Calculated properties

1. rutile FeF2, in the MnF2 lattice: r2SCAN mean NN distance 2.035 Å, average distance from the Fe site to its 6 nearest neighbors 2.122 Å
2. V2SeS (No. 12), -2.25% strain along [010], no Poisson relaxation: PBEsol mean NN distance 2.347 Å, minimum first-shell distance around V 2.274 Å, longest V bond length in the first coordination shell 2.743 Å
3. In2Si2O7 (No. 12), +2.4% strain along [100], no Poisson relaxation: PBEsol mean NN distance 1.732 Å, minimum first-shell distance around Si 1.630 Å, longest Si bond length in the first coordination shell 1.650 Å
4. ZnCdSe2 (No. 31), in the CdZnS2 lattice: PBE mean NN distance 2.416 Å, average distance from the Se site to its 4 nearest neighbors 2.470 Å
5. ScCdS2Cl (No. 10), in the CdGaS2Cl lattice: r2SCAN mean NN distance 2.537 Å, average distance from the Sc site to its 4 nearest neighbors 2.472 Å
6. KRbGe2O3 (R-3m), on the lattice of KRbSn2O3: LDA mean NN distance 2.219 Å, average distance from the Ge site to its 3 nearest neighbors 1.926 Å
7. ZrHfCl8 (No. 2), -3.6% equibiaxial strain in (100), other strain components zero: PBE+D3(BJ) mean NN distance 2.378 Å, minimum first-shell distance around Cl 2.305 Å, longest Cl bond length in the first coordination shell 2.665 Å
8. Ca2CuFeO4 (P4/mmm), +3.6% biaxial strain in the (001) plane, other dimensions held: PBEsol mean NN distance 2.108 Å, minimum first-shell distance around Ca 2.494 Å, longest Ca bond length in the first coordination shell 2.584 Å
9. PbSc2B2O7 (R32), +2% uniaxial strain along [0001], other dimensions held: r2SCAN mean NN distance 1.616 Å, minimum first-shell distance around Pb 2.617 Å, longest Pb bond length in the first coordination shell 2.617 Å
10. W3MoSe8, 2D form, in the MoW3S8 lattice: PBEsol mean NN distance 2.500 Å, height difference Δz between the highest and lowest atoms 3.441 Å, average distance from the Se site to its 3 nearest neighbors 2.502 Å
11. ZrHfSi2O8 (No. 6), in the HfZrTi2O8 lattice: r2SCAN mean NN distance 1.739 Å, average distance from the Si site to its 5 nearest neighbors 1.711 Å
12. MoReS3Se (P3m1), +3% biaxial strain in the (0001) plane, other dimensions held: PBE+D3(BJ) mean NN distance 2.430 Å, minimum first-shell distance around S 2.373 Å, longest S bond length in the first coordination shell 2.423 Å
13. Ge3SiO8 (C2/m), -2.4% uniaxial strain along [001], other dimensions held: r2SCAN mean NN distance 1.811 Å, minimum first-shell distance around Ge 1.846 Å, longest Ge bond length in the first coordination shell 1.887 Å
14. HfVPTe2, 2D form: PBE mean NN distance 2.605 Å, height difference Δz between the highest and lowest atoms 6.497 Å, length of lattice vector a 3.679 Å, cell length b 6.416 Å, average distance from the V site to its 6 nearest neighbors 2.627 Å
15. Lu2TiCoO6 (Fm-3m), on the lattice of La2TiCoO6: PBEsol mean NN distance 2.078 Å, average distance from the Lu site to its 12 nearest neighbors 2.719 Å
16. GaNi2Sb (No. 31), +2.4% strain along [001], no Poisson relaxation: PBEsol mean NN distance 2.430 Å, minimum first-shell distance around Ni 2.395 Å, longest Ni bond length in the first coordination shell 2.999 Å